Calculations on TaNb3W2C3 (P3m1) with HSE12 yield a density of states within about 0.4 eV of the Fermi level of 0.281 states/eV per atom.
Calculations on a neutral Hg-on-Cs antisite in Cs2SnHgBr6 (R-3) (30-atom cell, from the pure elements) with WC (remark: doubtful: it includes the strain energy of another functional's geometry) yield a formation energy of 5.11 eV.
With PET-OMat-S+D3(BJ) (machine-learned potential), we obtain for a vanadium-for-tin substitution (site 2 of 2) in SnS2 (tin disulfide) (R-3m) (substituted fraction x = 1/12) a substitution energy of -0.40 eV.
Calculations on a copper-for-zinc substitution in SrAu2ZnSn (I-4m2) (substituted fraction x = 1/5) with DFT (LDA) (remark: doubtful: it includes the strain energy of another functional's geometry) yield a substitution energy of 0.44 eV.
Calculations on Na2LiWO3F3 (R3) with DFT (LDA) yield a calculated band gap of 4.40 eV.
Calculations on ordered Sb2S0.5Te2.5 (C2/m) with PBEsol+D3(BJ) yield a calculated band gap of 0.00 eV.
With PET-OMat-S (machine-learned potential), we obtain for the neutral selenium vacancy (site 1 of 7) in ordered ZnS0.125Se0.875 (P3m1) (vs. pure elements, 48 atoms/cell) a formation energy of 3.56 eV.
With DFT-HSE06, we obtain for the (001) surface of WRu2 (I41/amd) (17.6 Å film) a calculated band gap of 0.00 eV.
With DFT-r2SCAN, we obtain for V3Mo3Si2 (R32) a calculated band gap of 0.00 eV.
With r2SCAN+SOC, we obtain for a neutral Rh-on-Y antisite in Y2Rh3Si (P63/mmc) (36-atom cell) a density of states within about 0.4 eV of the Fermi level of 0.554 states/eV per atom.
With HISS, we obtain for a titanium-for-zirconium substitution (site 3 of 4) in HfZr4C2N3 (I4mm) (substituted fraction x = 1/20) a density of states within about 0.4 eV of the Fermi level of 0.203 states/eV per atom.
With r2SCAN+SOC, we obtain for ZrTiZnGa (I-4m2) a density of states within about 0.4 eV of the Fermi level of 0.720 states/eV per atom.